the gas-phase reaction Ti(NHtBu)(OMe)3 → Ti(NH2)(OMe)3 + Me2C=CH2 by PBE0-D3(BJ) (remark: not checked against measurements) -> single-step enthalpy barrier at 298 K 279.5 kJ/mol, entropy of activation at 298 K and 1 bar (one step) 6 J/(mol K)
vapor-phase conversion of Co(CO)₃ and N₂O to CoO(CO)₃ and N₂ via oxygen transfer by r2SCAN-D4//ωB97X-D3(BJ) (remark: the same calculation in ωB97M-V missed its lab check on activation energies; a lower saddle may exist) -> enthalpy of activation at 298 K relative to the separated reactants on the quartet path 143.6 kJ/mol
the gas-phase reaction PH2(NEt2) → PH3 + EtN=CHMe by PBE0-D3(BJ) (remark: not checked against measurements) -> single-step enthalpy barrier at 298 K 303.5 kJ/mol, entropy of activation at 298 K and 1 bar (one step) 6 J/(mol K)
gas-phase reaction Al(CH3CH(CH2)CH3)2(acac) → Al(CH3C(O)CHC(CH2)O)(CH3CH(CH2)CH3) + CH3CH(CH3)CH3, acac: acetylacetonate by RPBE//PBE0-D3(BJ) (remark: the same calculation in ωB97M-V missed its lab check on main-group barriers) -> single-step activation enthalpy at 298 K 215.8 kJ/mol
gas-phase protolysis WH2Cp2 + HI → WH2CpI + CpH by PBE0-D3(BJ)//ωB97X-D3(BJ) (remark: the same calculation in ωB97M-V missed its lab check on activation energies; the saddle lies below the separated products) -> enthalpy of the singlet transition state relative to the separated reactants at 298 K 70.3 kJ/mol
gas-phase reaction TiEt(OMe)3 → TiH(OMe)3 + C2H4 by CCSD(T)//PBE0-D3(BJ) (remark: not checked against measurements) -> single-step enthalpy barrier at 298 K 152.4 kJ/mol
the gas-phase reaction Rh(hfac)(chd) + H2 → RhH(chd) + Hhfac, chd: 1,3-cyclohexadiene, hfac: hexafluoroacetylacetonato by CCSD(T)//PBE0-D3(BJ) (remark: not checked against measurements; the saddle lies below the separated products; oxidative addition wasn't searched) -> enthalpy of activation at 298 K (one step, relative to separated reactants) 111.7 kJ/mol
metathesis reaction Sn(CH₃)₄ + AlH₃ → SnH(CH₃)₃ + AlH₂(CH₃) in the gas phase by PBE0-D3(BJ)//ωB97X-D3(BJ) (remark: not checked against measurements) -> enthalpy of the singlet transition state relative to the separated reactants at 298 K 8.9 kJ/mol
gas-phase reaction Ti(NEtMe)4 → Ti(NHMe)(NEtMe)3 + C2H4 by ωB97M(2)//PBE0-D3(BJ) (remark: not checked against measurements) -> single-step enthalpy barrier at 298 K 268.5 kJ/mol
gas-phase reaction TeH(nPr) → Te + C3H8 by CCSD(T)//PBE0-D3(BJ) (remark: not checked against measurements; the products need a change of spin) -> single-step enthalpy barrier at 298 K 160.4 kJ/mol
metathesis reaction MoOF₄ + SiH₂Cl₂ → MoOClF₃ + SiH₂ClF in the gas phase by PBE0-D3(BJ)//ωB97X-D3(BJ) (remark: not checked against measurements) -> enthalpy of the singlet transition state relative to the separated reactants at 298 K 52.2 kJ/mol
vapor-phase oxidative addition (OA) step RhCl(PF₃) + CH₃CH₂I → Rh(C₂H₅)ClI(PF₃) by r2SCAN-D4//ωB97X-D3(BJ) (remark: the same calculation in ωB97M-V missed its lab check on activation energies; backside and radical paths weren't searched) -> enthalpy of the singlet transition state relative to the separated reactants at 298 K -82.4 kJ/mol